We ran HSE06 + spin-orbit coupling on the In$_{0.8125}$Ga$_{0.1875}$P/In$_{0.5625}$Al$_{0.4375}$As interface on a (001) InP substrate and found that its electron barrier from the first layer into the second is 0.078 eV, its hole barrier from the first layer into the second is -0.153 eV, its theoretical first layer's gap is 1.368 eV and its theoretical second layer's gap is 1.293 eV. When Ir$_{3}$Pb on an a-HfSiO$_{4}$ substrate is calculated with r²SCAN (remark: a learned potential made the glass), the work function of the parted electrode is 4.033 eV and the unrelaxed work of separation is 0.325 J/m². When ZrCl$_{2}$(0001) with a ZrSi$_{2}$(001) overlayer is calculated with r2SCAN+rVV10, the shortest distance across is 3.29 Å and the interface dipole is 0.49 eV. We ran r2SCAN+rVV10 on I-42d AgGaS2(103) on I-42d AgInS2(103) (remark: not checked against measurements) and found that its valence offset (film less substrate) is -0.08 eV and its conduction offset (film less substrate) is 0.71 eV. We ran r2SCAN+rVV10 with HSE06 band edges on ZnWO$_{4}$(010)/FeBO$_{3}$(10$\bar{1}$1) and found that its valence offset (film less substrate) is -0.15 eV and its conduction offset (film less substrate) is 0.46 eV. When tetragonal BaTiO$_{3}$(100) contacted by cubic TaN(100) is calculated with r2SCAN+rVV10 with HSE06 band edges (remark: this method failed a lab check: a barrier's change between two metals on one substrate), the electron barrier is 0.00 eV and the hole barrier is 3.28 eV. We ran r2SCAN+rVV10 with HSE06 band edges on P63/mmc Ti2AlN(0001) on P63/m Ba4Ta2O9(0001) (remark: this method failed a lab check: a barrier's change between two metals on one substrate) and found that its electron barrier is 4.76 eV and its hole barrier is 0.84 eV. When Ta$_{3}$Rh on an a-ZrO$_{2}$ substrate is calculated with r2SCAN with HSE06 band edges (remark: a learned potential made the glass; doubtful), the hole barrier is 3.917 eV. When AlGaAs$_{2}$(001) [zincblende (100)] contacted by YSe(100) is calculated with r2SCAN+rVV10 with HSE06 band edges (remark: this method failed a lab check: a barrier's change between two metals on one substrate), the electron barrier is 0.25 eV and the hole barrier is 1.50 eV. We ran r²SCAN on B in place of Si at the interface of NiSi(001) on Si(001) (1.12×10¹⁴ per cm²) (remark: another sort of site lies lower; the contact is strongly strained; an idealized interface; this method failed its lab check) and found that its energy relative to the main interface site (in place of Si, in the interior of NiSi) is 1.38 eV. We ran r2SCAN+rVV10 on bilayer MoMnTeO6 and found that its work of separation is 0.537 J/m², its shear stiffness is 44.0 GPa/nm and its gap between the layers' outermost nuclei is 1.249 Å. When ZrPd$_{3}$ on a GaN(000$\bar{1}$) substrate is calculated with r²SCAN, the interface energy is 1.51 J/m². We ran r²SCAN on amorphous Y0.6Mg0.4O0.79N0.34 on 4H-SiC (remark: a learned potential made the glass) and found that its insulator density is 4.323 g/cm³ and its insulator's optical permittivity is 4.322. We ran r²SCAN on Ga on an InAlP$_{2}$(001) substrate and found that its interface energy is 0.43 J/m². When an In(101) coating on WB(112) is calculated with r2SCAN+rVV10, the work of separation is 1.82 J/m², the work of adhesion (at most twice the metal's surface energy) is 1.03 J/m², the contact angle is 0 degrees and the spacing is 2.09 Å. We ran r2SCAN with HSE06 band edges on crystalline Zr$_{3}$WN$_{4}$ on an a-ZrO$_{2}$ substrate, with 2 interfacial O atoms per nm² (remark: a learned potential made the glass; doubtful) and found that its hole barrier is 4.021 eV. When Fm-3m K2Pt(111) on P-3m1 CaMg2Bi2(0001) is calculated with r2SCAN+rVV10 with HSE06 band edges, the valence offset (film less substrate) is -1.57 eV and the conduction offset (film less substrate) is -0.31 eV. We ran r2SCAN+rVV10 on monolayer WSSe (S side down) on HfN(100) and found that its unrelaxed work of separation is 1.381 J/m², its spacing is 2.815 Å, its work function of the contact is 2.245 eV and its change of vacuum level on adding the sheet is 1.572 eV. We ran r2SCAN+rVV10 with HSE06 band edges on GeSe on WS2 and found that its electron barrier from the lower sheet into the upper is 0.601 eV. When Sr$_{3}$As$_{4}$(110) contacted by Ra(100) is calculated with r2SCAN+rVV10 with HSE06 band edges (remark: this method failed a lab check: a barrier's change between two metals on one substrate), the electron barrier is 0.23 eV and the hole barrier is 0.90 eV. When AuIn$_{2}$ on a GaN(000$\bar{1}$) substrate is calculated with r²SCAN, the interface energy is 1.53 J/m². We ran a dielectric-dependent hybrid + spin-orbit coupling on the AgNbO$_{3}$/PbTiO$_{3}$ interface on a (001) AgNbO$_{3}$ substrate and found that its hole barrier from the first layer into the second is -0.256 eV, its theoretical first layer's gap is 2.263 eV and its theoretical second layer's gap is 2.460 eV. We ran r2SCAN+rVV10 on an Ag(111) coating on Ti-terminated CaTiO$_{3}$(010) and found that its spacing is 2.31 Å. When P6/mmm TaB2(10-11) on P42/nmc ZrO2(100) is calculated with r2SCAN+rVV10 with HSE06 band edges (remark: this method failed a lab check: a barrier's change between two metals on one substrate), the electron barrier is 1.59 eV and the hole barrier is 4.10 eV.